Compound & Space group & Method & Result \\
\hline
Rb2SiCl5F & I4mm & r2SCAN+rVV10 & mean electron mass 0.61 m_e \\
Re2SCl12 & P21/m & r2SCAN+rVV10 & electrons per atom (filled shells, Re 5d) 5.0; band centre from the valence band top (filled shells, Re 5d) -3.37 eV; electrons per atom (filled shells, S 3p) 2.6; band centre from the valence band top (filled shells, S 3p) -7.13 eV; electrons per atom (filled shells, Cl 3p) 5.2; band centre from the valence band top (filled shells, Cl 3p) -3.18 eV \\
Zr4Fe2In5 & P2/m & r2SCAN & elastic constant (C11) 157 GPa; elastic constant (C12) 60.1 GPa; elastic constant (C13) 59.6 GPa; elastic constant (C22) 150 GPa; elastic constant (C23) 61.3 GPa; elastic constant (C33) 180 GPa \\
BaMn2FeH8 & P-3 & r2SCAN & electrons per atom (filled shells, Ba 5p) 6.0; band centre from the valence band top (filled shells, Ba 5p) -12.46 eV; electrons per atom (filled shells, Mn 3d) 5.4; band centre from the valence band top (filled shells, Mn 3d) -2.39 eV; electrons per atom (filled shells, Fe 3d) 7.2; band centre from the valence band top (filled shells, Fe 3d) -1.05 eV \\
CaY5Sb6 & C2/m & r2SCAN+rVV10 & interband ε2 (3 eV) 9.2; interband ε2 (5 eV) 9.5 \\
CrPt9Sb2 & P4/mmm & r2SCAN & elastic constant (C11) 275 GPa; elastic constant (C12) 190 GPa; elastic constant (C13) 181 GPa; elastic constant (C33) 243 GPa; elastic constant (C44) 58.3 GPa; elastic constant (C66) 77.8 GPa \\
Mn6O7F5 & Amm2 & r2SCAN+U & energy above hull 36 meV/atom; density 4.68 g/cm³ \\
RbNpSeS & R3m & r2SCAN+rVV10 shifted to the HSE06 gap & refractive index at 589 nm (across c) 2.99; refractive index at 589 nm (along c) 2.35 \\
Na5RhO4 & C2/m & HSE06 & theoretical band gap 1.8 eV \\
LiTlPtF6 & P-31c & r2SCAN shifted to the HSE06 gap & refractive index at 589 nm (across c) 1.70; refractive index at 589 nm (along c) 1.72 \\
Rb5InI6 & C2/m & r2SCAN+rVV10 & volume 47 Å³/atom \\
ScMgNiGa & F-43m & r2SCAN & permittivity at 633 nm (ε1) -1.3; permittivity at 633 nm (ε2) 8.5 \\
LaHfAuAs3 & P21/m & r2SCAN & electrons per atom (filled shells, La 5d) 2.0; electrons per atom (filled shells, La 4f) 0.2; band centre from the Fermi level (filled shells, La 4f) -1.48 eV; electrons per atom (filled shells, Hf 5d) 2.9; electrons per atom (filled shells, Au 5d) 9.6; band centre from the Fermi level (filled shells, Au 5d) -4.73 eV \\
CaRh2Ga2 & I4/mmm & r2SCAN & bulk modulus 100 GPa \\
Ca5LaPt6 & Cmmm & r2SCAN & interband ε2 (0.5 eV) 24; interband ε2 (0.75 eV) 30; interband ε2 (1 eV) 49; interband ε2 (1.25 eV) 38; interband ε2 (1.5 eV) 31; interband ε2 (2 eV) 18 \\
Sr3GaSn3 & C2/m & r2SCAN & states at the Fermi level 0.27 per eV per atom \\
CaYNb2O7 & Imma & HSE06 & sizes of the largest moments within atomic spheres (Nb) 0.46 μB \\
TeBr2 & P1 & r2SCAN shifted to the HSE06 gap + spin-orbit coupling & refractive index at 589 nm (at 18° from a) 3.29; refractive index at 589 nm (at 24° from c) 3.30; refractive index at 589 nm (nearly perpendicular to the ac plane) 3.61 \\
La8Bi3SbTe4 & R-3m & r2SCAN+rVV10 & colour CIELAB (L*) 63; colour CIELAB (a*) -1; colour CIELAB (b*) -4; colour CIELAB (C*) 4 \\
La2Pd3Cu2 & Cmcm & r2SCAN & reflectance (450 nm) 46 %; reflectance (550 nm) 48 %; reflectance (633 nm) 51 %; reflectance (650 nm) 52 % \\
C6H5N3OS & P21 & r2SCAN+rVV10 shifted to the HSE06 gap & refractive index at long wavelengths 1.94; electronic permittivity 3.77; refractive index at 589 nm 2.05; birefringence at long wavelengths 0.489; birefringence at 589 nm 0.620; Abbe number 10 \\
PaCl4F & I4/m & r2SCAN+rVV10 & electron density of states mass 37 m_e; effective density of conduction states at 300 K 5.6e+21 per cm³; distance to the next conduction band 0.17 eV; hole mass 4.9 m_e; hole density of states mass 8.4 m_e; effective density of valence states at 300 K 6.1e+20 per cm³ \\
AgGeS2 & Pmn21 & r2SCAN & states at the Fermi level per eV per atom of its element (Ag 4d) 0.079; states at the Fermi level per eV per atom of its element (Ge 4s) 0.15; states at the Fermi level per eV per atom of its element (Ge 4p) 0.15; states at the Fermi level per eV per atom of its element (S 3p) 0.20 \\
MgH2Cl2 & C2/m & r2SCAN+rVV10 & hole density of states mass 13 m_e; effective density of valence states at 300 K 1.2e+21 per cm³; distance to the next valence band 0.00 eV \\